Task: estimate the r2SCAN+rVV10 result for polar orthorhombic (Pca2_1) Hf₀.₅Zr₀.₅O₂, Ge on 6.25% of cation sites, uncompensated O vacancies on 3.12% of O sites (fully relaxed, single Hf₁₅Zr₁₅Ge₂O₆₂ SQS).
Answer: mean Bader charge of Ge 1.34 e, mean Bader charge of Hf 2.72 e, mean Bader charge of Zr 2.69 e and mean Bader charge of O -1.35 e

Task: estimate the transition-state theory on PBE0-D3(BJ) on r2SCAN+rVV10 geometries result for one He atom in phosphosilicate glass (PSG) with P:Si = 1:8 (Si₃₂P₄O₇₄ model) (remark: not checked against measurements; the glass is a bond-switching model; uncertain by an order of magnitude or more; a real film may be far more permeable).
Answer: log10 of the permeability in mol/(m s Pa) (dilute gas, 25 °C, median over 5 cells) -16.6, log10 of the permeability in mol/(m s Pa) (dilute gas, 200 °C, median over 5 cells) -15.3, log10 of the permeability in mol/(m s Pa) (dilute gas, 400 °C, median over 5 cells) -14.7 and log10 of the permeability in mol/(m s Pa) (dilute gas, 900 °C, median over 5 cells) -14.0

Q: What does binary-encounter-Bethe (BEB) theory on Hartree-Fock orbitals with an ωB97M-V threshold give for gaseous BF3(NCMe) (name: (acetonitrile)trifluoroboron) (remark: not checked against measurements; its ionization threshold is unsure)?
A: The electron-impact ionization rate coefficient (Maxwellian electrons, kT = 2 eV) is 3.4e-17 m³/s, the electron-impact ionization rate coefficient (Maxwellian electrons, kT = 3 eV) is 5e-16 m³/s, the electron-impact ionization rate coefficient (Maxwellian electrons, kT = 5 eV) is 5.4e-15 m³/s and the electron-impact ionization rate coefficient (Maxwellian electrons, kT = 10 eV) is 4.2e-14 m³/s.

Task: estimate the LAK on r2SCAN geometries result for an O atom (bonded to 2 In and 2 Ga; 3.79 Å from the defect) at an O vacancy (charge +2; the missing O was bonded to 3 In; nearest metals In at 2.3 Å, In at 2.5 Å, In at 2.7 Å, In at 3.2 Å and Ga at 3.5 Å) in a-InGaZnO₄ model prepared by cooling at 270 K/ps (remark: such values missed their lab check; a learned potential made the glass).
Answer: quadrupole coupling C_Q of ¹⁷O 2.64 MHz

Q: What does RPBE//r2SCAN+rVV10 give for the removal of one surface atom as MgCl2(g) on HCl-adsorbed MgO(100) (surface density 8.5 HCl nm⁻², no preadsorbed species) (surface unit cell of 1.41 nm²) (remark: not checked against measurements; a rebuilt layer, which a real surface needn't reach; an upper bound)?
A: The removal energy (at the easiest site found, with any ligands taken from the surface) is 3.06 eV.

Task: estimate the rev-vdW-DF2//r2SCAN+rVV10 result for the reaction Al(iBu)3 → C12H26Al* + H* (by C-H scission; Al(iBu)3 = triisobutylaluminium) on bare Ru(0001) (1.57 nm² cell) (remark: not checked against measurements).
Answer: reaction energy (from the separated reactants to the adsorbed products, with the surface annealed) -2.97 eV

Task: estimate the PBE0-D3(BJ)/SMD//B3LYP-D4 result for Si–F bond cleavage in Si(OH)F₂-F via acid hydrolysis with H₃O⁺ in water (explicit solvation by 3 further H2O, 1 mol dm⁻³ etchant, by an associative mechanism) (remark: this method missed its lab check; probably too high, as the hydronium must stay beside the bond).
Answer: Gibbs energy of the reactant complex relative to the separated reactants (25 °C) 26.0 kJ/mol, Gibbs energy of the first transition state relative to the separated reactants (Si-O forms, 25 °C) 51.4 kJ/mol, Gibbs energy of the first intermediate relative to the separated reactants (adduct, 25 °C) 47.1 kJ/mol, Gibbs energy of the second transition state relative to the separated reactants (H transfer, 25 °C) 59.1 kJ/mol, Gibbs energy of the second intermediate relative to the separated reactants (adduct, 25 °C) 42.8 kJ/mol and Gibbs energy of the third transition state relative to the separated reactants (Si-F breaks and H transfer, 25 °C) 75.8 kJ/mol

Task: estimate the r2SCAN on r2SCAN+rVV10 geometries result for one N2 molecule in a-C:H network whose H atomic fraction is 36% (represented by C₉₆H₅₄) (most stable site in a single supercell, center 2.15 Å from the nearest unperturbed host atom, shortest guest–host distance d(N–H) = 2.16 Å) (remark: not checked against measurements; the glass is a bond-switching model; for the intact gas, which may also react with the glass).
Answer: solution energy (from the free gas, negative if bound) 0.57 eV

Task: estimate the ωB97X-D3(BJ) result for the saddle point for the gas-phase SiH(CH₃)₃ + Si₂H₆ → CH₃Si(CH₃)₂SiH₃ + SiH₄ silylation reaction (on the S = 0 spin surface).
Answer: magnitude of the imaginary frequency 354 cm-1, Si-Si distance (additional bond between the two reactants) 2.57 Å, Si-Si Mayer bond order (additional bond between the two reactants) 0.43 and total Hirshfeld charge on the first reactant's atoms 0.05 e

Task: estimate the optB88-vdW//rev-vdW-DF2 result for the WF₆/W(110) adsorption system (remark: the same calculation in rev-vdW-DF2 missed its lab check; an adsorbed state has a lower form, perhaps behind a barrier; some starts fell apart, so it may be short-lived).
Answer: adsorption energy (negative if bound) -1.32 eV and formation energy (against W(s), HF(g) and H2(g)) -4.55 eV

Q: What does ωB97X-D3(BJ) give for the reactant complex of the gas-phase reaction HfCpCl3 + B(OH)(OSiH3)2 → Hf(OB(OSiH3)2)CpCl2 + HCl (singlet; second reactant: a molecular model of boron's hydroxyl; surface modeled: silica)?
A: The entropy at 298 K and 1 bar relative to the separated reactants is -199.2 J/(mol K) and the total Hirshfeld charge on the first reactant's atoms is -0.07 e.

Task: estimate the PBEsol ΔSCF on r2SCAN geometries result for the point defect Si_Ga in zinc-blende gallium arsenide (F-43m, #216) (charge +1, atom: As with 1 Si at 2.39 Å and 3 Ga at 2.49 Å, 2.4 Å from the defect) (remark: such values missed their lab check; one k-point can split like atoms by about 0.3 eV).
Answer: core-level As 3d binding-energy shift (relative to the perfect crystal) 0.53 eV

Task: estimate the PBE0-D3(BJ)//ωB97X-D3(BJ) result for gaseous MoOClI (name: chloroiodooxomolybdenum) (remark: the singlet is spin-contaminated, so the true gap is probably about twice this).
Answer: electronic energy of the singlet relative to the triplet 0.29 eV

Q: What does r2SCAN+rVV10 give for iodine-modified NiSi(010) (initially bare, 3.5 adsorbed I/nm², Pnma indexing with b as the smallest lattice constant) (surface unit cell of 1.13 nm²) (remark: a rebuilt layer, which a real surface needn't reach; the starting surface has a lower form)?
A: The mean Bader charge before the modification (surface Si bonded to 1 I of the added atoms) is 0.28 e, the mean Bader charge after the modification (surface Si bonded to 1 I of the added atoms) is 0.57 e, the mean length of the intact back bonds to Ni, Si before the modification (surface Si bonded to 1 I of the added atoms) is 2.357 Å and the mean length of the intact back bonds to Ni, Si after the modification (surface Si bonded to 1 I of the added atoms) is 2.351 Å.

Q: What does PBEsol at r2SCAN's lattice give for the point defect Si_Hf in monoclinic HfZrO₄ (HZO) (Pc, #7) (polar orthorhombic phase, Hf and Zr in alternate (001) planes, charge 0, C1 symmetry, local vibrational mode: the 3rd highest of 3, mostly of atoms other than the defect's Si) (remark: its lab check passed, but had no case like this; the structure may be metastable in r2SCAN)?
A: The harmonic wavenumber is 818 cm-1.

Q: What does harmonic transition-state theory on r2SCAN+rVV10//rev-vdW-DF2 give for the reaction P2* → 2 P* on Al/Sc-terminated Al3Sc(111) (remark: the same calculation in rev-vdW-DF2 missed its lab check on barriers)?
A: The log10 of the forward rate constant in s⁻¹ (200 °C) is 7.1, the log10 of the forward rate constant in s⁻¹ (300 °C) is 8.0, the log10 of the forward rate constant in s⁻¹ (400 °C) is 8.7 and the log10 of the backward rate constant in s⁻¹ (300 °C, per site at unit coverages) is 0.0.

Task: estimate the r2SCAN-D4//ωB97X-D3(BJ) result for the gas-phase dissociation SiCpH → SiCp + H (remark: not checked against measurements).
Answer: bond dissociation energy at 0 K 2.96 eV

Q: What does PBE0-D3(BJ)//ωB97X-D3(BJ) give for the gas-phase ligand exchange AlH(CH3)2 + SiH2Cl2 → Al(CH3)2Cl + SiH3Cl (remark: not checked against measurements)?
A: The reaction enthalpy at 298 K is -78.2 kJ/mol.

Q: What does RPBE give for a lone Mo adatom on Co(0001) with Mo substituting for one in four surface-layer atoms (remark: the added element's arrangement is assumed)?
A: The distance to the nearest Co atom (at its lowest site) is 2.22 Å, the height above the clean surface's outermost atom (at its lowest site) is 1.63 Å, the Bader charge (at its lowest site) is 0.34 e and the magnitude of its Hirshfeld spin moment (at its lowest site) is 0.51 μB.

Task: estimate the r2SCAN-D4//PBE0-D3(BJ) result for the gas-phase reaction SiF2(CH3)2 → SiF2CH3 + CH3.
Answer: reaction enthalpy at 298 K 380.7 kJ/mol

Task: estimate the optB88-vdW//rev-vdW-DF2 result for CH₃OH* -> CH₂OH* + H* on δ-Ni₂Si(100) with Ni termination, in the b < a < c setting (remark: the same calculation in rev-vdW-DF2 missed its lab check).
Answer: activation barrier from the adsorbed reactant 1.04 eV and energy of the transition state relative to the gas-phase reactant 0.18 eV

Q: What does B3LYP-D4/C-PCM give for the first intermediate in the aqueous cleavage of the Si-N bond of Si(NHSiH3)(NH2)2-NH2 (a cluster model of silicon nitride) by water (3 further explicit waters, in pure water, associative path; at this point: adduct)?
A: The Si-N distance (bond to the leaving group) is 1.758 Å, the Si-O distance (new bond) is 1.756 Å and the angle between the new bond and the bond to the leaving group is 92 degrees.

Task: estimate the ωB97M(2)//PBE0-D3(BJ) result for the gas-phase reaction Al(C2H5)2Cl → Al(C2H5)2 + Cl (remark: not checked against measurements).
Answer: reaction enthalpy at 298 K 513.8 kJ/mol

Q: What does transition-state theory on optB88-vdW//r2SCAN+rVV10 (no better than guessing on published processes) give for the initial uptake of pentakis(dimethylamido)tantalum after the inhibitor aniline (100 Pa; a full layer wherever it stays) on bare W(110) vs. methylated amorphous SiO₂ standing in for SiOCH, σ(Si-CH₃) = 2.8 nm⁻², σ(OH) = 1.4 nm⁻² (under 10 Pa of precursor) (remark: r2SCAN+rVV10 missed its lab check on sticking probabilities; first steps on ideal surfaces, not a film's selectivity; one patch of a glass that a learned potential made; the slab may have a lower form; this approach missed its lab check on selectivity; uptake on SiOCH is rough; uptake on W(110) is rough)?
A: The log10 of the uptake rate on W(110) over that on SiOCH (150 °C) is -4.1, the log10 of the uptake rate on W(110) over that on SiOCH (250 °C) is -5.3 and the log10 of the uptake rate on W(110) over that on SiOCH (350 °C) is -6.0.

Q: What does ωB97X-D3(BJ) give for the addition reaction WOCl₄ + BH₃ → WH(BH₂O)Cl₄ in the gas phase?
A: The transition-state entropy at 298 K and 1 bar (relative to the separated reactants, singlet path, step 1 of 2) is -127.4 J/(mol K) and the zero-point contribution to the transition-state enthalpy (relative to the separated reactants, singlet path, step 1 of 2) is 9.6 kJ/mol.

Q: What does PBEsol give for the step along [1-10] on the (110) surface of Ta (Im-3m) (unreconstructed, one layer high, from the vicinal (9 9 -2) surface with terraces 14.8 Å wide, for the Ta atom with 9 neighbours within 3.41 Å)?
A: The outward displacement from the bulk site (normal to the vicinal surface) is -0.14 Å, the mean change in its bond lengths from the bulk is -2.0 % and the centre of its occupied d states (relative to the Fermi level) is -1.55 eV.

Q: What does ωB97X-D3(BJ) give for gaseous Ge(OEt)2⁺ (doublet, rearranged, cation of: diethoxogermanium)?
A: The shortest Ge-O distance is 1.746 Å.

Task: estimate the LDA result for a bilayer of α-In2Se3-type Ga2Se3 (fourfold side up) on α-In2Se3-type Ga2Se3 (fourfold side down) in AbBcA AbCcA stacking (sites lettered from the bottom, anions in capitals) (remark: not checked against measurements).
Answer: energy relative to AbBcA BcAaB stacking 83.72 meV per unit cell and interlayer spacing between the facing atomic planes 3.780 Å

Q: What does r2SCAN + T-matrix and Boltzmann transport give for F on P's site in zinc-blende InP (F-43m) (charge +2, F relaxed off the site, no free-carrier scattering, 1e20 defects/cm³) (remark: this method missed its lab check on dopants that give free carriers; the defect's scattering is probably a little low; rough, as a distortion around the defect is nearly unstable)?
A: The mean phonon-defect scattering rate from the force-constant change alone (0.5 THz) is 0.73 ns⁻¹, the mean phonon-defect scattering rate from the force-constant change alone (1 THz) is 62 ns⁻¹, the mean phonon-defect scattering rate from the force-constant change alone (1.5 THz) is 91 ns⁻¹, the mean phonon-defect scattering rate from the force-constant change alone (2 THz) is 62 ns⁻¹ and the mean phonon-defect scattering rate from the force-constant change alone (3 THz) is 81 ns⁻¹.

Task: estimate the HSE06 on r2SCAN+rVV10 geometries result for I41/amd TiO₂ (anatase) as a freestanding (101) slab 3 cation layers thick (without adsorbed species) (remark: not checked against measurements; the k-mesh can miss a band edge).
Answer: electron affinity (from the bulk band edge, mean of both faces) 4.83 eV

Q: What does vdW-DF2 give for hexafluoroacetylacetone (enol) adsorbed on θ-TaN(0001), with a full layer of NH in the places of the next N (coverage 1.12 per nm², intact) (remark: not checked against measurements; an idealized termination)?
A: The adsorption energy (negative if bound) is -0.77 eV.

Task: estimate the r²SCAN result for the (Hᵢ–Sr_Zr) defect complex in monoclinic zirconia (P2₁/c, #14) (charge -1, C1 symmetry, local vibrational mode: the 2nd highest of 2, a bend or wag of H across its bond to O) (remark: the structure may be metastable in r2SCAN).
Answer: isotope shift of the harmonic wavenumber (¹⁸O in place of ¹⁶O at an O 0.98 Å from the defect's H) -1.3 cm-1